We ran PET-OMat-S (machine-learned potential) on orthorhombic Mg6Sn5Bi (Immm, No. 71) and found that its G_VRH is 7.39 GPa, its Hill-averaged Young's modulus is 20.98 GPa, its Hill-averaged Poisson ratio is 0.420, its longitudinal sound velocity vl (polycrystalline) is 3.169 km s⁻¹, its S-wave velocity of the polycrystalline material is 1.177 km s⁻¹ and its Debye temperature ΘD from the average sound velocity is 136.8 K.

We ran HISS on Cu4Zn2Sn2TeS5Se2 (P1) (close pair) (remark: doubtful: it includes the strain energy of another functional's geometry) and found that its E(pair) − E(isolated defects) is 0.061 eV.

When triclinic CrAu8Ag2 (P-1, No. 2) is calculated with GGA-PBEsol (remark: not the ground state), the near-Fermi-level density of states (DOS, window half-width ≈ 0.4 eV) is 0.381 states/eV per atom, the spin polarization around the Fermi energy is 19.88 % and the maximum spin magnetic moment on a single atom is 3.612 Bohr magnetons.

When a neutral La vacancy in tetragonal LaAu2Ge2 (P4/nmm, No. 129) (40-atom cell, chemical potentials of the pure elements) is calculated with SevenNet-l3i5 (machine-learned potential), the ΔEf is 3.45 eV.